Computed values

Task: estimate the r2SCAN+rVV10 result for the (0 1 1) surface plane of lithium gold sulfide LiAuS [Fddd, No. 70].
Answer: surface energy 0.61 J/m^2

Q: What does r2SCAN, from the Fermi surface give for the titanium nickel germanide Ti2Ni3Ge [P6_3/mmc, No. 194]?
A: The ⟨ωp⟩ is 3.10 eV.

Task: estimate the r2SCAN+rVV10 result for sphalerite-type cadmium telluride.
Answer: density 5.75 g/cm^3, ΔE vs. competing phases -287 meV/atom and cohesive energy Ec 2.43 eV atom⁻¹
Measurements on it find a density of 5.8 g/cm³ (approximate, rounded value) and a cohesive energy of 2.15 eV per atom (ZnS type, atomization enthalpy at 298 K, thermochemical cycle).

Task: estimate the r2SCAN+rVV10 result for the (112) surface of Tl4PbTe3 [I4/mcm] (remark: perhaps lowered by a distortion).
Answer: surface energy 0.37 J/m^2

Q: What does DFT (r2SCAN) give for intermetallic Y31TcAg32 [Im-3m, No. 229]?
A: The G is 25 GPa and the Young's modulus E is 68 GPa.

Q: What does DFT (r2SCAN) give for intermetallic Pt7Ag [Fm-3m, No. 225]?
A: The mean atomic volume is 15.4 Å^3/atom.

Q: What does DFT (PBEsol) give for the (10-14) surface plane of titanium vanadium carbide TiVC2 [R-3m, No. 166]?
A: The E_vac − EF is 4.17 eV.

Task: estimate the DFT (r2SCAN) result for the (21-30) surface of DyHg3 [P63/mmc].
Answer: surface energy 0.75 J/m^2